{"compound": "clean (0001) surface of ruthenium", "system": "reaction Ru(chd)(CO)3 → Ru(chd)(CO)2* + CO* (Ru(chd)(CO)3 = tricarbonyl(1,3-cyclohexadiene)ruthenium) at a full inhibitor layer of butanal (bound by butanal → C4H7O* + ½ H2; 3.8 per nm²), 1.57 nm² cell, gas at 10 Pa", "method": "transition-state theory on r2SCAN+rVV10", "remark": "not checked against measurements; a product has no bond to the surface, and might desorb; an unconfirmed saddle; with estimated vibrations", "decadic logarithm of the reverse reaction rate constant, k in s⁻¹, at 250 °C": -2.5}
{"compound": "non-crystalline HfO₂ with 6.7 surface OH groups per square nanometer", "system": "reaction O-H* + MoF6 → O-MoF5* + HF (with that O pulled off the surface), 1.19 nm² cell, gas at 10 Pa", "method": "transition-state theory on HSE06-D3(BJ)//r2SCAN+rVV10", "remark": "r2SCAN+rVV10 missed its lab check on sticking probabilities; a higher saddle may lie on the way; a lower path may exist; one patch of a glass that a learned potential made; other bonds change too; with estimated vibrations", "decadic logarithm of the reverse reaction rate constant, k in s⁻¹, at 250 °C": 5.8, "base-10 logarithm of the reactive sticking coefficient, 250 °C": 0.0}
{"compound": "bare TiN(100) slab", "system": "reaction [C4H10O3Si]H* + MoCl5 → [C4H10O3Si]MoCl4* + HCl at a full inhibitor layer of butyltrihydroxysilane (bound by Si(nBu)(OH)3 → SiC4H11O3* + ½ H2; 5.6 per nm²), less one molecule per cell,, 1.78 nm² cell, gas at 10 Pa", "method": "transition-state theory on r2SCAN+rVV10", "remark": "not checked against measurements; with estimated vibrations", "decadic logarithm of the reverse reaction rate constant, k in s⁻¹, at 400 °C": 10.4, "base-10 logarithm of the reactive sticking coefficient, 400 °C": -3.6}
{"compound": "bare Mo(110)", "system": "reaction MoOF4 → MoF4* + O* at a full inhibitor layer of butanethiol (bound by BuSH → C4H9S* + ½ H2; 5.9 per nm²), less one molecule per cell,, 1.54 nm² cell, gas at 10 Pa", "method": "transition-state theory on r2SCAN+rVV10", "remark": "not checked against measurements; from a constrained structure, not a true saddle; the inhibitors move aside, over an unknown barrier; the rate leaves out the wait in a deeper state, so may be far too fast; the top may be a constrained point on the way into the layer; with estimated vibrations", "decadic logarithm of the reverse reaction rate constant, k in s⁻¹, at 400 °C": -2.5, "base-10 logarithm of the reactive sticking coefficient, 400 °C": 0.0}
{"compound": "amorphous Al₂O₃ with 7.2 × 10¹⁴ F atoms/cm²", "system": "reaction F* + aniline → NHPh* + HF, 1.11 nm² cell, gas at 10 Pa", "method": "transition-state theory on HSE06-D3(BJ)//r2SCAN+rVV10", "remark": "r2SCAN+rVV10 missed its lab check on sticking probabilities; one patch of a glass that a learned potential made; the slab has a lower form", "decadic logarithm of the reverse reaction rate constant, k in s⁻¹, at 250 °C": 11.8, "base-10 logarithm of the reactive sticking coefficient, 250 °C": -7.0}
{"compound": "bare W(110)", "system": "reaction [C4H10O3P]* + MoCl5 → Cl* + [C4H10O3P]MoCl4* at a full inhibitor layer of butylphosphonic acid (bound by BuPO3H2 → PC4H10O3* + ½ H2; 5.4 per nm²), less one molecule per cell,, 1.48 nm² cell, gas at 10 Pa", "method": "transition-state theory on optB88-vdW//r2SCAN+rVV10", "remark": "not checked against measurements; from a constrained structure, not a true saddle; the reference layer relaxed to a lower form; the top may be a constrained point on the way into the layer; with estimated vibrations", "decadic logarithm of the reverse reaction rate constant, k in s⁻¹, at 400 °C": 7.7}
{"compound": "bare Cu(111)", "system": "reaction Hf(NEtMe)4 → C12H31HfN4* + H* (by C-H scission; Hf(NEtMe)4 = tetrakis(ethylmethylamido)hafnium) at a full inhibitor layer of butanethiol (bound by BuSH → C4H9S* + ½ H2; 6.1 per nm²), less one molecule per cell,, 1.48 nm² cell, gas at 10 Pa", "method": "transition-state theory on r2SCAN+rVV10", "remark": "not checked against measurements; a surface atom is drawn up, over an unknown barrier; an unconfirmed saddle; with estimated vibrations", "decadic logarithm of the reverse reaction rate constant, k in s⁻¹, at 250 °C": 9.5}
{"compound": "non-crystalline SiO₂ with 4.1 surface OH groups per square nanometer", "system": "reaction O-H* + Hf(NMe2)4 → O-Hf(NMe2)3* + HNMe2 (Hf(NMe2)4 = tetrakis(dimethylamido)hafnium) at a full inhibitor layer of 1,2,4-triazole (bound by triazole + OH* → C2H2N3* + H2O; 3.4 per nm²), less one molecule per cell,, 1.45 nm² cell, gas at 10 Pa", "method": "transition-state theory on optB88-vdW//r2SCAN+rVV10", "remark": "not checked against measurements; from a constrained structure, not a true saddle; one patch of a glass that a learned potential made; the slab has a lower form; with estimated vibrations", "decadic logarithm of the reverse reaction rate constant, k in s⁻¹, at 250 °C": 11.6, "base-10 logarithm of the reactive sticking coefficient, 250 °C": 0.0}